According to r2SCAN+D3(BJ), monoclinic CdNbBr₄ [C2/m, No. 12] has a mean distance from the Br site to its 3 nearest neighbours of 2.762 Å.